DFT results

1. Cs2CO3 (P21/c): r2SCAN (remark: without LO-TO splitting) highest Γ-point phonon frequency 1424 1/cm
2. Sr3CaMnO6 (R-3c), at 300 K: r2SCAN+U wavenumber below which modes carry 50% of the heat in a polycrystal with 100 nm grains 95 1/cm, wavenumber below which modes carry 90% of the heat in a polycrystal with 100 nm grains 276 1/cm